According to r²SCAN, the (101) surface of ZnAl2Se4 (I-42m) (14.6 Å film) has an electron affinity χ of 3.81 eV.
At the HSE06 level, a (100)-oriented film of CaAl2Te4 (approximately 12 Å thick, indexed in the ordered unit cell, with S on the outermost Te sites) shows an electron affinity χ of 3.39 eV.
According to rMS-RPBEl, the K2MgGeS4(100) surface (C2) (slab thickness = 3.5 Å) has an electron affinity χ of 2.72 eV.
At the PBEsol level, a (100)-oriented surface of NdScO3 (neodymium scandate) (Pnma) (slab thickness = 5.7 Å) (remark: doubtful: the run may have ended in a false, metastable or unconverged electronic or spin state) shows an electron affinity χ of 3.47 eV.
According to HSE06, a (010)-oriented surface of TlMnCl3 (thallium manganese chloride) (Pnma) (slab thickness = 3.8 Å) has an electron affinity χ of 2.37 eV.
At the r²SCAN level, the B5P2AsSb2(11-20) surface (R3m) (slab thickness = 6.9 Å) shows an electron affinity χ of 4.70 eV.
According to LDA, the (110) surface of YTaO4 (I41md) (9.8 Å film) has an electron affinity χ of 3.60 eV.
According to LDA, a 2D slab of ScSCl (Pmmn) (1-layer-thick film) has an electron affinity χ of 4.89 eV.
According to r²SCAN, the SrBi2O6(11-20) surface (P-31m) (slab thickness = 8.4 Å) has an electron affinity χ of 6.05 eV.
At the HSE06 level, the (001) surface of NiV2O6 (C2/c) (5.3 Å film) shows an electron affinity χ of 5.53 eV.
According to HSE06, the Ca3Ag2F8(100) surface (P2/m) (slab thickness = 6.7 Å) has an electron affinity χ of 3.08 eV.
According to HSE06+D3, a 2D slab of ZrGeSeTe3 (Cmc2_1) (1-layer-thick film) has an electron affinity χ of 3.67 eV.
At the LDA level, the InAlSe2(110) surface (P-1) (slab thickness = 14.1 Å) shows an electron affinity χ of 4.26 eV.
According to PBEsol, a (11-20)-oriented film of MgLa2HfO6 (~11 Å thick, outermost O replaced by S) has an electron affinity χ of 3.93 eV.
According to revTPSS, the Ag2SiSe3(100) surface (Cmc2_1) (slab thickness = 18.0 Å) has an electron affinity χ of 4.20 eV.
According to LDA, the point defect V_Se^0 (site 2 of 4) in a sheet of InGa3Se4 (32-atom supercell) has an electron affinity χ of 4.69 eV.
According to LDA, the Rb2LiAlH6(110) surface (Fm-3m) (slab thickness = 5.6 Å) has an electron affinity χ of 1.81 eV.
At the HSE06 level, the Cs2CaCl2I2(100) surface (I4/mmm) (slab thickness = 10.8 Å) shows an electron affinity χ of 1.34 eV.
According to r2SCAN+D3(BJ), a 2D slab of Mg2Al2S2Se3 (P-3m1) (layer count 2) has an electron affinity χ of 2.96 eV.
According to r²SCAN, the MgTi3O6(11-20) surface (R-3) (slab thickness = 7.7 Å) has an electron affinity χ of 3.84 eV.
At the rVV10 level, a 2D slab of gray arsenic (layer count 2) shows an electron affinity χ of 4.28 eV.
According to HSE12s, the Cd3Zn2S2Te3(11-20) surface (R3m) (slab thickness = 6.4 Å) has an electron affinity χ of 3.52 eV.
According to HSE06+D3(BJ), a sheet of AsP (C2/m) (3 layers) has an electron affinity χ of 4.22 eV.
According to MS0, the AlSiP3(100) surface (Pnma) (slab thickness = 5.9 Å) (remark: doubtful: the cells may differ in a second way, such as a distortion that only some of them made, so their differences needn't come from the stated change) has an electron affinity χ of 3.78 eV.